Relaxed structures from a DFT study of the reaction Sn-O-H* + ZnEt2 → Sn-O-ZnEt* + C2H6 (next cycle's ligand exchange; following O-H* + SnCl4 → O-SnCl3* + HCl and then O-SnCl3* + H2O → O-SnCl2(OH)* + HCl and then O-SnCl2(OH)* + H2O → O-SnCl(OH)2* + HCl and then O-SnCl(OH)2* + H2O → O-Sn(OH)3* + HCl; the grafted Sn is bonded to one O and one OH of the surface) on α-cristobalite SiO2(101) with 4.9 single silanols per nm²

They can include metastable forms, forms that only their symmetry keeps from distorting, and reference structures, such as a clean host or a free molecule. Many lattices were held, and may come from another functional. Learned potentials proposed many of the starting structures, and made any amorphous part.

A slab (4 C, 28 H, 67 O, 32 Si, 1 Sn and 1 Zn atoms), relaxed in r2SCAN+rVV10 with the first 40 atoms held:
133
Lattice="12.8567 0 0 -2.0524 12.6918 0 0 0 27.5" pbc="T T F"
H 7.08 2.814 6
H 3.353 5.987 6
H -0.375 9.16 6
H 8.755 12.333 6
H 1.73 0.184 6.474
H 10.859 3.357 6.474
H 7.132 6.53 6.474
H 3.405 9.703 6.474
O 5.86 1.102 7.332
O 2.133 4.275 7.332
O 11.262 7.448 7.332
O 7.535 10.621 7.332
Si 6.589 2.542 7.355
Si 2.862 5.715 7.355
Si -0.866 8.888 7.355
Si 8.264 12.061 7.355
Si 2.254 0.294 7.843
O 9.266 0.518 7.774
Si 11.383 3.467 7.843
O 5.539 3.691 7.774
Si 7.656 6.64 7.843
O 1.812 6.864 7.774
Si 3.929 9.813 7.843
O 10.942 10.037 7.774
O 0 2.816 7.898
O 9.129 5.989 7.898
O 5.402 9.162 7.898
O 1.675 12.335 7.898
Si 5.232 0.017 8.345
O 2.383 1.84 8.29
Si 1.505 3.19 8.345
O 11.512 5.013 8.29
Si 10.634 6.363 8.345
O 7.785 8.186 8.29
Si 6.907 9.536 8.345
O 4.058 11.358 8.29
O 7.806 2.577 8.414
O 4.078 5.75 8.414
O 0.351 8.923 8.414
O 9.48 12.096 8.414
Si 9.109 1.721 8.849
Si 1.65 8.065 8.849
Si 10.78 11.238 8.85
O 10.409 2.677 8.867
Si 5.377 4.892 8.854
O 6.68 5.848 8.866
O 2.953 9.021 8.868
O -0.772 12.192 8.867
O 5.249 0.659 9.83
O 1.542 3.834 9.822
O 10.642 7.003 9.827
O 6.923 10.16 9.836
O 8.943 1.129 10.347
O 5.181 4.304 10.345
O 1.444 7.471 10.335
O 10.569 10.658 10.34
O 0.123 2.136 11.224
O 1.802 11.645 11.235
Si 4.586 0.395 11.275
Si 0.886 3.565 11.267
O 9.216 5.344 11.271
Si 10.001 6.762 11.288
O 5.501 8.482 11.284
Si 6.304 9.883 11.297
O -0.154 4.75 11.611
O 8.991 7.969 11.65
O 3.572 1.581 11.665
O 5.276 11.092 11.663
Si 9.465 1.359 11.864
Si 5.692 4.493 11.872
Si 1.957 7.642 11.859
Si -1.746 10.847 11.854
O -0.281 10.189 12.007
O 10.924 0.728 12.123
O 7.16 3.852 12.069
O 3.427 7.007 12.051
O 9.566 2.92 12.236
O -1.594 12.409 12.236
O 5.823 6.054 12.26
O 2.102 9.206 12.254
Si 1.249 10.579 12.335
O 5.778 0.418 12.389
Si 12.48 1.092 12.365
O 2.044 3.587 12.395
Si 8.688 4.274 12.373
O 11.184 6.765 12.388
Si 4.957 7.41 12.387
O 7.465 9.933 12.416
Si 5.076 12.301 12.7
O 8.402 0.576 12.821
Si 3.363 2.738 12.795
O 4.659 3.707 12.836
Si -0.369 5.884 12.753
O 0.917 6.863 12.818
Si 8.81 9.1 12.804
O 10.077 10.1 12.841
O -0.151 1.766 13.831
O 1.417 11.245 13.789
O 8.802 4.889 13.867
O 5.21 8.002 13.867
H 0.754 1.722 14.177
O 3.015 2.104 14.241
H 9.686 5.091 14.201
O -0.704 5.181 14.181
O 4.75 11.665 14.214
H -0.361 4.293 14.331
O 8.672 8.47 14.284
H 4.566 8.564 14.347
H 7.908 7.908 14.45
H 5.307 10.925 14.501
H 3.681 1.579 14.73
H 2.146 5.945 15.083
H 1.381 8.341 15.134
Sn 2.646 11.286 15.289
H 5.761 0.86 15.486
O 3.719 9.629 15.453
O 4.872 0.527 15.652
C 2.291 6.557 15.981
H 3.341 6.877 15.973
H 0.282 7.319 15.98
C 1.302 7.729 16.044
H 3.174 8.998 15.957
H 2.182 5.897 16.847
O 1.486 10.859 16.84
H 1.344 11.589 17.456
Zn 1.176 8.779 17.701
H 0.012 11.263 19.313
C 0.857 9.258 19.563
H 1.747 11.256 19.66
H -0.081 8.78 19.873
C 0.798 10.754 19.883
H 1.633 8.782 20.177
H 0.588 10.949 20.942

A slab (4 C, 28 H, 67 O, 32 Si, 1 Sn and 1 Zn atoms), relaxed in r2SCAN+rVV10 with the first 40 atoms held:
133
Lattice="12.8567 0 0 -2.0524 12.6918 0 0 0 27.5" pbc="T T F"
H 7.08 2.814 6
H 3.353 5.987 6
H -0.375 9.16 6
H 8.755 12.333 6
H 1.73 0.184 6.474
H 10.859 3.357 6.474
H 7.132 6.53 6.474
H 3.405 9.703 6.474
O 5.86 1.102 7.332
O 2.133 4.275 7.332
O 11.262 7.448 7.332
O 7.535 10.621 7.332
Si 6.589 2.542 7.355
Si 2.862 5.715 7.355
Si -0.866 8.888 7.355
Si 8.264 12.061 7.355
Si 2.254 0.294 7.843
O 9.266 0.518 7.774
Si 11.383 3.467 7.843
O 5.539 3.691 7.774
Si 7.656 6.64 7.843
O 1.812 6.864 7.774
Si 3.929 9.813 7.843
O 10.942 10.037 7.774
O 0 2.816 7.898
O 9.129 5.989 7.898
O 5.402 9.162 7.898
O 1.675 12.335 7.898
Si 5.232 0.017 8.345
O 2.383 1.84 8.29
Si 1.505 3.19 8.345
O 11.512 5.013 8.29
Si 10.634 6.363 8.345
O 7.785 8.186 8.29
Si 6.907 9.536 8.345
O 4.058 11.358 8.29
O 7.806 2.577 8.414
O 4.078 5.75 8.414
O 0.351 8.923 8.414
O 9.48 12.096 8.414
Si 9.11 1.722 8.847
O 10.409 2.678 8.866
Si 5.376 4.892 8.855
O 6.68 5.847 8.865
Si 1.65 8.064 8.85
O 2.952 9.022 8.867
Si 10.78 11.238 8.851
O -0.772 12.192 8.867
O 5.237 0.649 9.833
O 1.557 3.844 9.815
O 10.639 7.008 9.825
O 6.914 10.156 9.837
O 8.951 1.133 10.345
O 5.178 4.308 10.349
O 1.448 7.471 10.338
O 10.574 10.666 10.346
O 0.136 2.149 11.211
Si 4.588 0.417 11.29
Si 0.891 3.582 11.254
O 9.179 5.381 11.27
Si 9.986 6.785 11.284
O 5.468 8.519 11.32
Si 6.288 9.909 11.3
O 1.799 11.67 11.309
O -0.157 4.767 11.575
O 8.996 8.008 11.64
O 5.282 11.142 11.649
O 3.575 1.612 11.659
Si 9.475 1.392 11.857
Si 5.683 4.513 11.877
Si 1.951 7.647 11.866
Si -1.75 10.863 11.863
O -0.288 10.203 12.033
O 10.932 0.763 12.127
O 7.148 3.865 12.08
O 3.417 7.013 12.079
O 9.572 2.958 12.203
O -1.594 12.428 12.239
O 5.817 6.076 12.252
O 2.094 9.211 12.256
O 5.792 0.467 12.386
Si 12.49 1.117 12.361
O 2.039 3.615 12.391
Si 8.675 4.298 12.37
O 11.168 6.765 12.387
Si 4.946 7.428 12.419
O 7.455 9.963 12.414
Si 1.241 10.58 12.381
Si -0.382 5.882 12.731
Si 5.091 12.347 12.692
O 8.414 0.624 12.822
Si 3.355 2.76 12.795
O 4.646 3.735 12.848
O 0.897 6.873 12.82
Si 8.797 9.129 12.802
O 10.066 10.127 12.851
O -0.129 1.808 13.819
O 8.799 4.893 13.87
O 5.211 7.989 13.904
O 1.403 11.177 13.867
O -0.707 5.139 14.143
H 0.783 1.778 14.151
O 2.989 2.113 14.231
H -0.416 4.222 14.234
H 9.682 5.118 14.191
O 4.783 11.711 14.202
O 8.637 8.485 14.275
H 7.823 7.997 14.442
H 4.605 8.578 14.428
H 2.64 5.577 14.465
H 5.243 10.898 14.475
H 3.622 1.527 14.701
Sn 2.763 11.212 15.264
H 1.789 7.754 15.413
C 2.729 5.795 15.532
O 3.886 9.627 15.493
O 4.752 0.468 15.629
H 5.626 0.875 15.617
H 3.749 6.156 15.704
H 0.671 6.454 15.786
C 1.685 6.815 15.968
H 2.616 4.852 16.073
H 1.761 7.034 17.039
O 1.92 10.554 16.974
Zn 3.45 8.989 17.202
H 1.437 11.161 17.543
H 3.82 7.038 18.703
C 3.608 8.095 18.898
H 1.472 7.827 19.292
H 4.488 8.492 19.416
C 2.362 8.244 19.772
H 2.143 9.293 19.992
H 2.48 7.731 20.734

A slab (4 C, 28 H, 67 O, 32 Si, 1 Sn and 1 Zn atoms), relaxed in r2SCAN+rVV10 with the first 40 atoms held:
133
Lattice="12.8567 0 0 -2.0524 12.6918 0 0 0 27.5" pbc="T T F"
H 7.08 2.814 6
H 3.353 5.987 6
H -0.375 9.16 6
H 8.755 12.333 6
H 1.73 0.184 6.474
H 10.859 3.357 6.474
H 7.132 6.53 6.474
H 3.405 9.703 6.474
O 5.86 1.102 7.332
O 2.133 4.275 7.332
O 11.262 7.448 7.332
O 7.535 10.621 7.332
Si 6.589 2.542 7.355
Si 2.862 5.715 7.355
Si -0.866 8.888 7.355
Si 8.264 12.061 7.355
Si 2.254 0.294 7.843
O 9.266 0.518 7.774
Si 11.383 3.467 7.843
O 5.539 3.691 7.774
Si 7.656 6.64 7.843
O 1.812 6.864 7.774
Si 3.929 9.813 7.843
O 10.942 10.037 7.774
O 0 2.816 7.898
O 9.129 5.989 7.898
O 5.402 9.162 7.898
O 1.675 12.335 7.898
Si 5.232 0.017 8.345
O 2.383 1.84 8.29
Si 1.505 3.19 8.345
O 11.512 5.013 8.29
Si 10.634 6.363 8.345
O 7.785 8.186 8.29
Si 6.907 9.536 8.345
O 4.058 11.358 8.29
O 7.806 2.577 8.414
O 4.078 5.75 8.414
O 0.351 8.923 8.414
O 9.48 12.096 8.414
Si 9.107 1.721 8.849
Si 1.649 8.064 8.849
O 10.409 2.675 8.867
Si 5.377 4.892 8.854
O 6.68 5.848 8.865
O 2.953 9.02 8.868
Si 10.781 11.24 8.852
O -0.771 12.191 8.866
O 5.245 0.653 9.832
O 1.559 3.842 9.815
O 10.641 7.003 9.828
O 6.925 10.149 9.842
O 8.925 1.132 10.346
O 5.184 4.31 10.348
O 1.431 7.468 10.331
O 10.58 10.682 10.354
O 0.149 2.105 11.165
Si 0.894 3.544 11.248
Si 4.6 0.384 11.283
O 9.213 5.335 11.261
Si 10.01 6.746 11.29
O 5.51 8.476 11.307
Si 6.317 9.874 11.308
O 1.841 11.62 11.262
O -0.168 4.708 11.587
O 3.573 1.557 11.678
O 9.009 7.954 11.673
O 5.292 11.084 11.676
Si 9.464 1.356 11.857
Si 5.69 4.491 11.878
Si 1.95 7.609 11.855
Si -1.735 10.863 11.87
O 3.427 6.986 12.02
O -0.269 10.209 12.023
O 10.929 0.727 12.075
O 7.16 3.852 12.074
O 9.566 2.914 12.239
Si 12.477 1.109 12.336
O 5.82 6.048 12.284
O 2.089 9.168 12.276
O -1.596 12.42 12.287
O 5.803 0.427 12.383
O 2.045 3.568 12.38
Si 8.69 4.271 12.372
O 11.197 6.726 12.385
Si 4.944 7.4 12.394
O 7.484 9.919 12.423
Si 1.269 10.56 12.358
Si -0.365 5.827 12.747
Si 5.09 12.297 12.705
O 8.423 0.564 12.829
Si 3.36 2.724 12.799
O 4.656 3.694 12.832
O 0.93 6.797 12.806
Si 8.83 9.092 12.818
O 10.094 10.098 12.849
O -0.193 1.883 13.759
O 1.449 11.208 13.818
O 8.814 4.896 13.861
O 5.153 7.985 13.886
H 0.645 1.738 14.223
H -0.443 4.154 14.218
O -0.687 5.087 14.157
H 9.702 5.073 14.199
O 4.742 11.672 14.217
O 3.015 2.108 14.25
O 8.708 8.483 14.308
H -0.711 8.185 14.421
H 4.518 8.549 14.364
H 7.991 7.862 14.478
H 5.301 10.951 14.543
H 3.689 1.602 14.749
H 9.565 11.92 14.807
H 1.675 8.293 15.105
Sn 2.658 11.335 15.337
H 1.099 0.032 15.419
H 5.779 0.913 15.419
C -0.469 8.371 15.474
O 4.897 0.587 15.634
O 3.785 9.723 15.589
H 1.023 6.772 15.683
C 0.937 7.86 15.791
Zn -0.823 10.246 15.811
C 9.833 12.186 15.834
H 11.519 0.513 16.011
H -1.212 7.795 16.042
C -1.517 12.046 16.078
H 3.359 9.158 16.249
H 9.264 11.515 16.486
H 1.24 8.116 16.813
O 1.419 10.949 16.829
H -1.282 12.375 17.101
H 1.076 11.764 17.218

A slab (4 C, 28 H, 67 O, 32 Si, 1 Sn and 1 Zn atoms), relaxed in r2SCAN+rVV10 with the first 40 atoms held:
133
Lattice="12.8567 0 0 -2.0524 12.6918 0 0 0 27.5" pbc="T T F"
H 7.08 2.814 6
H 3.353 5.987 6
H -0.375 9.16 6
H 8.755 12.333 6
H 1.73 0.184 6.474
H 10.859 3.357 6.474
H 7.132 6.53 6.474
H 3.405 9.703 6.474
O 5.86 1.102 7.332
O 2.133 4.275 7.332
O 11.262 7.448 7.332
O 7.535 10.621 7.332
Si 6.589 2.542 7.355
Si 2.862 5.715 7.355
Si -0.866 8.888 7.355
Si 8.264 12.061 7.355
Si 2.254 0.294 7.843
O 9.266 0.518 7.774
Si 11.383 3.467 7.843
O 5.539 3.691 7.774
Si 7.656 6.64 7.843
O 1.812 6.864 7.774
Si 3.929 9.813 7.843
O 10.942 10.037 7.774
O 0 2.816 7.898
O 9.129 5.989 7.898
O 5.402 9.162 7.898
O 1.675 12.335 7.898
Si 5.232 0.017 8.345
O 2.383 1.84 8.29
Si 1.505 3.19 8.345
O 11.512 5.013 8.29
Si 10.634 6.363 8.345
O 7.785 8.186 8.29
Si 6.907 9.536 8.345
O 4.058 11.358 8.29
O 7.806 2.577 8.414
O 4.078 5.75 8.414
O 0.351 8.923 8.414
O 9.48 12.096 8.414
Si 9.102 1.718 8.848
Si 1.647 8.064 8.848
O 10.408 2.668 8.869
Si 5.379 4.895 8.855
O 6.683 5.848 8.864
O 2.955 9.017 8.868
Si 10.779 11.24 8.852
O -0.772 12.192 8.866
O 5.255 0.652 9.833
O 1.559 3.806 9.834
O 10.647 6.991 9.833
O 6.971 10.16 9.831
O 8.861 1.127 10.335
O 1.417 7.476 10.333
O 5.195 4.347 10.362
O 10.573 10.679 10.351
O 0.104 2.115 11.214
O 5.588 8.399 11.202
O 1.81 11.608 11.201
Si 4.599 0.357 11.276
Si 0.909 3.522 11.281
O 9.297 5.271 11.281
Si 10.043 6.71 11.303
Si 6.346 9.824 11.273
O -0.122 4.715 11.62
O 5.276 10.997 11.62
O 3.596 1.538 11.694
O 9.008 7.89 11.691
Si 9.417 1.285 11.846
Si 5.698 4.51 11.895
Si 1.952 7.628 11.85
Si 11.099 10.856 11.873
O 10.885 0.639 11.969
O 3.437 7.011 11.983
O -0.288 10.211 12.029
O 7.175 3.885 12.079
Si 12.402 1.082 12.329
O 9.527 2.83 12.285
Si 4.951 7.431 12.344
O 2.08 9.186 12.272
Si 1.252 10.576 12.331
O -1.639 12.41 12.308
O 5.794 0.331 12.388
O 2.057 3.511 12.417
Si 8.718 4.231 12.388
O 5.802 6.057 12.362
O 11.236 6.735 12.392
O 7.482 9.866 12.417
Si 5.071 12.178 12.682
O 8.397 0.457 12.819
Si 3.393 2.695 12.828
O 4.672 3.691 12.827
Si -0.329 5.84 12.77
O 0.969 6.806 12.83
Si 8.832 9.047 12.819
O 10.077 10.072 12.844
O 5.108 8.238 13.743
O 12.499 1.851 13.759
O 1.447 11.282 13.763
O 8.862 4.867 13.874
H 9.759 5 14.211
O -0.662 5.114 14.186
O 4.735 11.438 14.155
O 3.155 2.086 14.298
H -0.371 4.196 14.274
H 4.37 8.441 14.349
O 8.725 8.444 14.314
H 5.171 10.575 14.279
H -0.052 1.309 14.505
H 8.126 7.706 14.46
H 0.612 8.591 14.689
H 3.879 1.622 14.756
H -1.045 8.092 14.894
H 1.233 0.165 15.139
Sn 2.665 11.302 15.283
H 10.381 12.214 15.256
H 6.003 0.774 15.414
C -0.221 8.607 15.405
O 3.489 9.517 15.528
O 5.1 0.515 15.629
Zn -0.743 10.458 15.673
C -1.501 12.256 15.762
H 2.966 9.037 16.186
H 0.511 6.811 16.427
C 0.179 7.83 16.662
O 1.377 11.097 16.78
C 0.398 0.198 17.148
H 0.02 1.227 17.112
H 0.985 8.326 17.216
H 1.224 11.939 17.224
H -0.656 7.739 17.364
H 1.351 0.244 17.688
H 10.515 12.318 17.779

A slab (4 C, 28 H, 67 O, 32 Si, 1 Sn and 1 Zn atoms), relaxed in r2SCAN+rVV10 with the first 40 atoms held:
133
Lattice="12.8567 0 0 -2.0524 12.6918 0 0 0 27.5" pbc="T T F"
H 7.08 2.814 6
H 3.353 5.987 6
H -0.375 9.16 6
H 8.755 12.333 6
H 1.73 0.184 6.474
H 10.859 3.357 6.474
H 7.132 6.53 6.474
H 3.405 9.703 6.474
O 5.86 1.102 7.332
O 2.133 4.275 7.332
O 11.262 7.448 7.332
O 7.535 10.621 7.332
Si 6.589 2.542 7.355
Si 2.862 5.715 7.355
Si -0.866 8.888 7.355
Si 8.264 12.061 7.355
Si 2.254 0.294 7.843
O 9.266 0.518 7.774
Si 11.383 3.467 7.843
O 5.539 3.691 7.774
Si 7.656 6.64 7.843
O 1.812 6.864 7.774
Si 3.929 9.813 7.843
O 10.942 10.037 7.774
O 0 2.816 7.898
O 9.129 5.989 7.898
O 5.402 9.162 7.898
O 1.675 12.335 7.898
Si 5.232 0.017 8.345
O 2.383 1.84 8.29
Si 1.505 3.19 8.345
O 11.512 5.013 8.29
Si 10.634 6.363 8.345
O 7.785 8.186 8.29
Si 6.907 9.536 8.345
O 4.058 11.358 8.29
O 7.806 2.577 8.414
O 4.078 5.75 8.414
O 0.351 8.923 8.414
O 9.48 12.096 8.414
Si 9.101 1.719 8.846
O 10.408 2.669 8.869
Si 5.38 4.892 8.852
O 6.68 5.852 8.864
Si 1.65 8.063 8.853
O 2.953 9.021 8.866
Si 10.781 11.24 8.856
O -0.772 12.194 8.865
O 5.229 0.653 9.83
O 1.555 3.824 9.825
O 10.652 6.998 9.83
O 6.936 10.182 9.825
O 8.855 1.123 10.328
O 5.215 4.303 10.345
O 1.458 7.472 10.343
O 10.595 10.688 10.364
O 0.1 2.147 11.212
O 5.504 8.485 11.218
Si 4.585 0.422 11.29
Si 0.893 3.561 11.269
O 9.242 5.318 11.266
Si 10.019 6.74 11.288
Si 6.285 9.898 11.268
O 1.794 11.675 11.308
O -0.146 4.757 11.587
O 5.247 11.088 11.633
O 3.58 1.619 11.668
O 9.005 7.944 11.654
Si 9.419 1.311 11.831
Si 5.711 4.511 11.874
Si 1.96 7.653 11.873
Si -1.761 10.883 11.895
O 10.883 0.656 11.955
O 7.179 3.883 12.121
O 3.442 7.048 12.077
O -0.293 10.253 12.105
O 9.557 2.867 12.224
O 5.844 6.079 12.239
Si 12.392 1.115 12.325
Si 4.981 7.437 12.349
O 2.071 9.216 12.263
O -1.653 12.441 12.32
O 5.799 0.462 12.374
O 2.036 3.583 12.409
Si 8.728 4.249 12.378
O 11.194 6.754 12.401
O 7.442 9.928 12.397
Si 1.257 10.604 12.409
Si 5.047 12.273 12.702
O 8.4 0.523 12.829
Si 3.372 2.762 12.817
O 4.655 3.756 12.827
Si -0.353 5.866 12.751
O 0.933 6.845 12.825
Si 8.778 9.093 12.775
O 10.046 10.093 12.843
O 12.473 1.905 13.745
O 5.162 8.125 13.813
O 8.956 4.865 13.865
O 1.471 11.215 13.88
H -0.361 4.211 14.248
H 9.873 4.873 14.177
O -0.691 5.117 14.157
H 6.041 8.069 14.21
O 8.43 8.445 14.226
O 4.666 11.61 14.176
O 3.115 2.144 14.276
H -0.694 8.391 14.435
H 5.046 10.756 14.444
H -0.121 1.362 14.509
H 8.999 7.743 14.557
H 3.842 1.71 14.767
H 1.706 8.576 15.088
H 1.15 0.274 15.195
H 10.316 12.264 15.168
Sn 2.631 11.466 15.434
H 5.903 0.962 15.458
C -0.441 8.645 15.473
O 4.996 0.709 15.664
H 1.078 7.071 15.721
Zn -0.789 10.548 15.707
C -1.61 12.326 15.748
C 0.975 8.16 15.794
O 3.859 10.066 16.032
H -1.162 8.091 16.092
H 3.372 9.329 16.42
H 1.277 8.451 16.807
O 1.172 11.284 16.778
C 0.156 0.221 17.135
H 12.597 1.236 17.1
H 0.929 12.146 17.138
H 10.248 12.296 17.69
H 1.058 0.283 17.755

A slab (4 C, 28 H, 67 O, 32 Si, 1 Sn and 1 Zn atoms), relaxed in r2SCAN+rVV10 with the first 40 atoms held:
133
Lattice="12.8567 0 0 -2.0524 12.6918 0 0 0 27.5" pbc="T T F"
H 7.08 2.814 6
H 3.353 5.987 6
H -0.375 9.16 6
H 8.755 12.333 6
H 1.73 0.184 6.474
H 10.859 3.357 6.474
H 7.132 6.53 6.474
H 3.405 9.703 6.474
O 5.86 1.102 7.332
O 2.133 4.275 7.332
O 11.262 7.448 7.332
O 7.535 10.621 7.332
Si 6.589 2.542 7.355
Si 2.862 5.715 7.355
Si -0.866 8.888 7.355
Si 8.264 12.061 7.355
Si 2.254 0.294 7.843
O 9.266 0.518 7.774
Si 11.383 3.467 7.843
O 5.539 3.691 7.774
Si 7.656 6.64 7.843
O 1.812 6.864 7.774
Si 3.929 9.813 7.843
O 10.942 10.037 7.774
O 0 2.816 7.898
O 9.129 5.989 7.898
O 5.402 9.162 7.898
O 1.675 12.335 7.898
Si 5.232 0.017 8.345
O 2.383 1.84 8.29
Si 1.505 3.19 8.345
O 11.512 5.013 8.29
Si 10.634 6.363 8.345
O 7.785 8.186 8.29
Si 6.907 9.536 8.345
O 4.058 11.358 8.29
O 7.806 2.577 8.414
O 4.078 5.75 8.414
O 0.351 8.923 8.414
O 9.48 12.096 8.414
Si 9.103 1.72 8.846
Si 1.649 8.064 8.849
O 10.409 2.67 8.869
Si 5.379 4.893 8.853
O 6.681 5.85 8.865
O 2.954 9.019 8.869
Si 10.781 11.241 8.852
O -0.77 12.192 8.867
O 5.249 0.655 9.832
O 1.566 3.823 9.825
O 10.644 7.001 9.829
O 6.937 10.15 9.84
O 8.88 1.127 10.334
O 5.197 4.315 10.348
O 1.431 7.472 10.334
O 10.582 10.686 10.356
O 0.137 2.113 11.198
O 1.843 11.616 11.245
Si 4.607 0.378 11.283
Si 0.916 3.535 11.27
O 9.259 5.3 11.262
Si 10.026 6.726 11.294
O 5.531 8.45 11.282
Si 6.327 9.854 11.3
O -0.132 4.716 11.601
O 3.584 1.546 11.694
O 9.005 7.916 11.687
O 5.288 11.051 11.669
Si 9.452 1.318 11.835
Si 5.71 4.489 11.877
Si 1.957 7.616 11.856
Si -1.739 10.859 11.874
O 10.913 0.66 11.973
O 3.434 6.989 12.015
O -0.268 10.216 12.026
O 7.182 3.854 12.071
O 9.573 2.869 12.243
Si 12.435 1.091 12.324
O 5.83 6.045 12.296
O 2.096 9.175 12.278
Si 1.273 10.566 12.349
O -1.62 12.411 12.321
O 5.81 0.4 12.384
O 2.066 3.548 12.402
Si 8.719 4.241 12.37
O 11.216 6.727 12.387
Si 4.953 7.397 12.383
O 7.489 9.897 12.421
Si 5.091 12.26 12.702
O 8.428 0.523 12.825
Si 3.387 2.712 12.823
O 4.68 3.69 12.825
Si -0.345 5.834 12.756
O 0.942 6.815 12.823
Si 8.833 9.068 12.82
O 10.098 10.071 12.845
O 12.549 1.891 13.738
O 1.455 11.227 13.805
O 8.858 4.864 13.861
O 5.156 8.022 13.862
H -0.389 4.173 14.237
H 9.751 5.029 14.191
O -0.67 5.096 14.168
O 4.746 11.618 14.209
O 3.114 2.11 14.288
O 8.714 8.474 14.318
H 4.484 8.525 14.355
H 0.016 1.395 14.502
H 8.02 7.828 14.486
H -0.813 8.186 14.5
H 5.282 10.863 14.498
H 9.451 11.864 14.721
H 3.815 1.631 14.77
H 1.596 8.311 15.103
H 1.006 0.046 15.196
Sn 2.651 11.333 15.334
H 5.881 0.848 15.455
C -0.533 8.431 15.533
O 3.73 9.695 15.612
O 4.987 0.563 15.677
C 9.738 12.191 15.726
H 0.947 6.828 15.775
C 0.876 7.92 15.832
Zn -0.862 10.326 15.771
H 11.366 0.501 15.876
C -1.598 12.127 15.93
H -1.262 7.9 16.158
H 3.255 9.124 16.232
H 9.222 11.525 16.423
H 1.208 8.221 16.833
O 1.333 11.017 16.78
H -1.338 12.546 16.912
H 1.084 11.848 17.203

A slab (2 C, 22 H, 67 O, 32 Si, 1 Sn and 1 Zn atoms), relaxed in r2SCAN+rVV10 with the first 40 atoms held:
125
Lattice="12.8567 0 0 -2.0524 12.6918 0 0 0 27.5" pbc="T T F"
H 7.08 2.814 6
H 3.353 5.987 6
H -0.375 9.16 6
H 8.755 12.333 6
H 1.73 0.184 6.474
H 10.859 3.357 6.474
H 7.132 6.53 6.474
H 3.405 9.703 6.474
O 5.86 1.102 7.332
O 2.133 4.275 7.332
O 11.262 7.448 7.332
O 7.535 10.621 7.332
Si 6.589 2.542 7.355
Si 2.862 5.715 7.355
Si -0.866 8.888 7.355
Si 8.264 12.061 7.355
Si 2.254 0.294 7.843
O 9.266 0.518 7.774
Si 11.383 3.467 7.843
O 5.539 3.691 7.774
Si 7.656 6.64 7.843
O 1.812 6.864 7.774
Si 3.929 9.813 7.843
O 10.942 10.037 7.774
O 0 2.816 7.898
O 9.129 5.989 7.898
O 5.402 9.162 7.898
O 1.675 12.335 7.898
Si 5.232 0.017 8.345
O 2.383 1.84 8.29
Si 1.505 3.19 8.345
O 11.512 5.013 8.29
Si 10.634 6.363 8.345
O 7.785 8.186 8.29
Si 6.907 9.536 8.345
O 4.058 11.358 8.29
O 7.806 2.577 8.414
O 4.078 5.75 8.414
O 0.351 8.923 8.414
O 9.48 12.096 8.414
Si 9.112 1.722 8.847
Si 10.771 11.236 8.848
O 10.409 2.683 8.863
Si 5.378 4.891 8.852
O 6.678 5.851 8.867
Si 1.649 8.067 8.852
O 2.957 9.017 8.869
O -0.773 12.182 8.87
O 5.259 0.616 9.847
O 1.544 3.835 9.821
O 10.692 7.019 9.815
O 6.893 10.155 9.841
O 8.968 1.144 10.344
O 5.195 4.304 10.346
O 10.479 10.651 10.324
O 1.451 7.503 10.356
O 0.195 2.073 11.219
O 9.227 5.326 11.167
Si 10.023 6.732 11.248
Si 4.643 0.349 11.317
Si 0.921 3.52 11.271
Si 6.312 9.932 11.329
O 1.842 11.602 11.308
O 5.534 8.505 11.372
O -0.142 4.682 11.639
O 8.999 7.922 11.607
O 3.602 1.533 11.67
O 5.311 11.125 11.741
O -0.311 10.119 11.821
Si 11.078 10.785 11.819
Si 9.49 1.382 11.86
Si 5.709 4.47 11.873
Si 1.926 7.657 11.893
O 10.949 0.741 12.11
O 7.198 3.884 12.073
O 3.412 7.049 12.096
O 9.627 2.952 12.217
O -1.614 12.332 12.25
Si 8.736 4.292 12.32
O 5.797 6.037 12.278
Si 1.151 10.566 12.348
O 5.813 0.389 12.434
Si 12.51 1.048 12.363
O 2.095 3.56 12.378
O 11.178 6.705 12.381
Si 4.951 7.399 12.394
O 2.027 9.195 12.385
O 7.523 9.95 12.397
O 8.419 0.666 12.815
Si 3.398 2.689 12.794
O 4.703 3.651 12.829
Si -0.371 5.83 12.756
O 0.909 6.819 12.831
Si 8.803 9.038 12.765
O 10.11 9.99 12.849
Si 5.138 12.315 12.84
O -0.094 1.722 13.825
O 8.933 5.006 13.776
O 1.017 11.231 13.801
O 5.042 7.978 13.937
H 0.82 1.695 14.149
H 2.987 5.375 14.125
O 3.036 2.069 14.239
H 9.823 4.933 14.152
O -0.726 5.155 14.195
O 8.44 8.307 14.174
H 8.714 7.386 14.268
H 5.925 8.228 14.252
H -0.316 4.305 14.397
O 5.066 11.819 14.365
H 3.71 1.557 14.746
H 4.576 11.007 14.677
C 3.162 5.349 15.203
H 5.656 0.47 15.329
H 4.244 5.294 15.352
Zn 3.248 8.26 15.365
O 3.493 10.077 15.393
Sn 2.015 11.317 15.483
O 4.73 0.473 15.625
H 2.74 4.409 15.576
H 1.459 6.588 15.718
C 2.54 6.557 15.893
H -0.177 10.901 16.526
O 0.711 10.999 16.891
H 2.672 6.497 16.98
